Computed values

Formula; Symmetry; Case; Method; Remark; Result
Fe3PdN; Pm-3m, no. 221; +2.4% (001) biaxial strain; DFT (PBE); -; net magnetic moment μ 1.66 μ_B/atom
InGaAl2N4; Cm, no. 8; uniaxial strain ∥ [010]: +1.2%; DFT (PBEsol); -; "total energy per atom referenced to zero strain 1.287 meV/atom; uniaxial stress (+ tensile, − compressive) 2.980 GPa"
Sn4S5Se3; -; two-dimensional (2D) nanosheet, in-plane uniaxial ε = +0.5%, ⊥ shortest lattice translation; PW91; doubtful; VBM depth below vacuum 6.19 eV
Ge2S3Se; P3m1, no. 156; -; PBE+D3(BJ); -; "calculated density 4.434 g/cc; average nearest-neighbour interatomic distance 2.446 Å; unit-cell parameter a 3.455 Å; c-axis length 23.22 Å; average distance from the Ge site to its 6 nearest neighbors 2.455 Å"
wurtzite CdS; -; -; PBE+D3; -; wavenumber of the lowest-lying optical phonon at the Brillouin zone centre (negative if imaginary) 37.95 cm⁻¹
WTaO4; P-421m, no. 113; -; r2SCAN meta-GGA; -; volume 11.5 Å³ per atom
TaMoAs2Cl2; P-6m2; on the lattice of TaMoP2Cl2; WC; -; electronic density of states near the Fermi level (within about 0.2 eV) 0.591 states/eV per atom
CoCrS2Cl2; -; two-dimensional (2D) nanosheet; PBEsol+U; -; net magnetic moment μ 0.83 μ_B/atom
W2SSe3; -; two-dimensional (2D) nanosheet, both in-plane lattice constants changed by +1%; SCAN; -; workfunction 5.33 eV
B2 ZrZn; -; -; r2SCAN meta-GGA; without LO-TO splitting; top zone-centre optical mode 177 cm⁻¹
Sn2SSe3; -; two-dimensional (2D) nanosheet, with the lattice vectors of W2SSe3; r2SCAN meta-GGA; doubtful: a control may not isolate what it is meant to, or may not be quite as described; workfunction 6.01 eV
CdHfNSb; P3m1; -; DFT (PBE); -; wavenumber of the lowest-lying optical phonon at the Brillouin zone centre (negative if imaginary) 59.21 cm⁻¹